First-principles data

| formula | space group | case | theory | remark | result |
|---|---|---|---|---|---|
| amorphous Si3N4 with surface densities of 4.3 NH2 and 4.3 NH per nm² | - | trichloro(cyclopentadienyl)hafnium adsorbed on a full inhibitor layer of acetic acid (bound by AcOH + NH2* → C2H3O2* + NH3; 4.3 per nm²), 1.16 nm² cell, gas at 10 Pa | transition-state theory on r2SCAN+rVV10 | not checked against measurements; one patch of a glass that a learned potential made; the slab has a lower form; with estimated vibrations | log10 of the equilibrium fractional coverage by the intact molecule, ignoring reactions (250 °C) -7.1 |
| 6-cation-layer unsupported (001) slab of anatase TiO2 (space group I41/amd) | - | 2×2 cell, with 3 NH3 taken up on each face per 57 Å² cell | r2SCAN+rVV10 | not checked against measurements; sensitive to the arrangement of H | spacing between cation layers 1 and 2 (counted from the face with the higher vacuum level) 2.386 Å; spacing between cation layers 2 and 3 (counted from the face with the higher vacuum level) 2.380 Å; spacing between cation layers 3 and 4 (counted from the face with the higher vacuum level) 2.384 Å; spacing between cation layers 4 and 5 (counted from the face with the higher vacuum level) 2.385 Å; spacing between cation layers 5 and 6 (counted from the face with the higher vacuum level) 2.365 Å |
| gaseous SiHMe(OEt) | - | name: ethoxohydrido(methyl)silicon | ωB97M-V//ωB97X-D3(BJ) | - | root-mean-square radius of the orbital emptied by vertical ionization 1.7 Å |
| gas-phase dissociative ionization e⁻ + MoCl3(OEt) → MoCl2(OEt)⁺ + Cl + 2 e⁻ | - | - | PBE0-D3(BJ)//ωB97X-D3(BJ) | not checked against measurements | thermochemical threshold energy at 0 K 11.26 eV |
| gaseous SiMe2(NCO) | - | name: (isocyanato)dimethylsilicon | binary-encounter-Bethe (BEB) theory on Hartree-Fock orbitals with an ωB97M-V threshold | not checked against measurements | electron-impact ionization rate coefficient (Maxwellian electrons, kT = 2 eV) 4.6e-16 m³/s; electron-impact ionization rate coefficient (Maxwellian electrons, kT = 3 eV) 2.8e-15 m³/s; electron-impact ionization rate coefficient (Maxwellian electrons, kT = 5 eV) 1.6e-14 m³/s; electron-impact ionization rate coefficient (Maxwellian electrons, kT = 10 eV) 8.4e-14 m³/s |
| reaction 20 NiSi2(s) + Ni(iPr-dad)2(g) → Si3N4(s) + 21 NiSi(s) + 16 SiC(s) + 16 H2(g) | - | iPr-dad: 1,4-diisopropyl-1,4-diazabutadiene | r2SCAN+rVV10//rev-vdW-DF2 | this method missed its lab check, putting depositions too far uphill | electronic reaction energy -13.74 eV; reaction free energy with each gas at 1 bar (200 °C) -24.35 eV; reaction free energy with each gas at 1 bar (300 °C) -25.81 eV; reaction free energy with each gas at 1 bar (400 °C) -27.31 eV |
| indium gallium zinc oxide (ZnInGaO4) | #160 | Ta_{Ga} center, with the pure elements as reservoirs | HSE06 hybrid DFT | a hybrid suits this metal reservoir poorly; not checked against measurements | formation energy with Fermi level in mid gap -3.83 eV; most stable charge with Fermi level in mid gap 2 e; formation energy with Fermi level at valence band top (charge +2) -6.87 eV |
| lone Pd atom on free-standing defective graphene with a two-atom vacancy | - | - | r2SCAN+rVV10 | this method missed its lab check | binding energy (at its deepest site, against the free atom, positive if bound) 5.01 eV; energy relative to the free atom (at the transition state for passing through) -4.88 eV; energy relative to bulk Pd (at its deepest site) -0.57 eV; energy relative to bulk Pd (at the transition state for passing through) -0.44 eV; energy relative to an adatom on the pristine sheet (at its deepest site) -3.49 eV; energy relative to an adatom on the pristine sheet (at the transition state for passing through) -3.36 eV |
| elementary step SiSiSi* + * → Si2* + Si* on Ir(211) | - | - | harmonic transition-state theory on optB88-vdW//rev-vdW-DF2 | the same calculation in rev-vdW-DF2 missed its lab check on barriers; an adsorbate's atoms are at most weakly bonded to each other; the barrier may be too low, as DFT didn't follow the whole path | log10 of the forward rate constant in s⁻¹ (200 °C) 8.4; log10 of the forward rate constant in s⁻¹ (300 °C) 9.1; log10 of the forward rate constant in s⁻¹ (400 °C) 9.7 |
| an O vacancy holding two H in amorphous In-Ga-Zn oxide (In:Ga:Zn = 1:1:2) | - | mean over sites | DD-PBE0 | a learned potential made the glass; not checked against measurements; in r2SCAN it would probably ionise first at some sites | lowest single-hop barrier (charge 0, H moves among the metals) 0.94 eV; lowest single-hop barrier (charge 0, from two H on metals to H2) 1.30 eV; lowest single-hop barrier (charge 0, from two H on metals to one H on metal and a hydroxyl) 1.15 eV |
| F-terminated amorphous Al2O3 (7.2 F nm⁻²) | - | surface Al atom (bonded to 2 O and F, and to C of the adsorbate; 0.9 Å below the adsorbate-free surface's top heavy atom) beside reacted AlMe3 (split into C2H6Al (on F) and CH3 (on Al)), coverage 0.90 per nm² | r2SCAN on r2SCAN+rVV10 geometries | one small patch, and a learned potential made the glass; the surface is metastable, as it has a lower form; other products may be lower | Bader charge of Al (ground state) 2.42 e; Bader charge of Al (with the core hole, counting its charge) 2.75 e |
| iridium monosilicide (IrSi) | #62 | random distribution of iridium vacancies, 6.0 per 100 lattice sites, or 12% of the Ir sites | r2SCAN on PBEsol geometries | - | rough share of the projected density of states at the Fermi level (on Si) 11 %; rough share of the projected density of states at the Fermi level (on Ir) 89 % |
| hydrogen abstraction from CH3OH* by acac*, yielding CH3O* and Hacac*, on Ru(0001) | - | Hacac: acetylacetone (enol), acac: acetylacetonate | harmonic transition-state theory on rev-vdW-DF2 | this method missed its lab check on barriers | log10 of the forward rate constant in s⁻¹ (200 °C, per site at unit coverages) 11.7; log10 of the forward rate constant in s⁻¹ (300 °C, per site at unit coverages) 11.7; log10 of the forward rate constant in s⁻¹ (400 °C, per site at unit coverages) 11.8; log10 of the backward rate constant in s⁻¹ (300 °C, per site at unit coverages) 11.3 |
| subsurface interstitial O under the Si-terminated TaSi2(10-12) surface | - | the most weakly bound atom of an adsorbed layer of 4.9 O atoms/nm² (5 per cell), with the others left on the surface, most stable site 2.15 to 4.3 Å deep | rev-vdW-DF2 | - | height of O above the clean surface's top atoms -3.58 Å; distance from O to the nearest Si 1.72 Å; distance from O to the nearest Ta 2.08 Å; distance from O to the nearest other O of the layer 4.39 Å; Bader charge of O -1.65 e |
| non-crystalline SiO2 with 4.1 surface OH groups per square nanometer | - | reaction O-[C3H9Si]* + Hf(NO3)4 → O-Hf(NO3)3* + [C3H9Si]NO3 at a full inhibitor layer of (dimethylamino)trimethylsilane (bound by SiMe3(NMe2) + H* → SiC3H9* + C2H7N; 2.8 per nm²), 1.45 nm² cell | optB88-vdW//r2SCAN+rVV10 | not checked against measurements; one patch of a glass that a learned potential made; the slab has a lower form | transition-state energy (relative to the separated reactants) 1.02 eV; activation barrier (from the adsorbed state) 1.95 eV; reaction energy (from the separated reactants to the adsorbed products) 0.28 eV; reaction energy (from the separated reactants to the separated products) 0.10 eV |
| CH3CH2CH2CH3 on Al-terminated RuAl(100) | - | - | rev-vdW-DF2 | this method missed its lab check on binding energies | harmonic free energy of adsorption at 10 Pa (200 °C) 0.74 eV; harmonic free energy of adsorption at 10 Pa (300 °C) 0.96 eV; harmonic free energy of adsorption at 10 Pa (400 °C) 1.18 eV |